## NEt3 adsorbed on Co(0001), with a full layer of H in fcc hollows, not dissociated, surface concentration 1.19E14 cm-2
r²SCAN+rVV10 results
net Bader charge of the adsorbate: 0.03 e
work function change upon adsorption: -0.58 eV
adsorbate spin magnetic moment from Hirshfeld partitioning (absolute value): 0.01 μ_B

## EtSH adsorbed on Si(110), with one H on each top Si atom, not dissociated, surface concentration 0.80E14 cm-2
r²SCAN+rVV10 results
net Bader charge of the adsorbate: 0.00 e
vacuum level shift ΔE_vac due to adsorption: 0.07 eV

## Cu(cyclo[CH2CH2CHCHCH2CHCHCH]) adsorbed on Al-terminated θ-CuAl2(001)
rev-vdW-DF2 results
net Bader charge of the adsorbate: -2.50 e
ΔΦ (after minus before adsorption) at one adsorbate per 1.46 nm²: -0.33 eV
wavenumber of the stiffest harmonic adsorbate mode: 3029 cm⁻¹

## HCl on amorphous Si2N2O with 1.7 NH2/nm², 3.4 OH/nm² and 3.4 NH/nm², not dissociated, surface concentration 0.85E14 cm-2
r²SCAN+rVV10 results
remark: one small patch, and a learned potential made the glass; the surface is metastable, as it has a lower form; at best metastable, as a reacted form is lower in r2SCAN+rVV10
net Bader charge of the adsorbate: -0.04 e
vacuum level shift ΔE_vac due to adsorption: 0.41 eV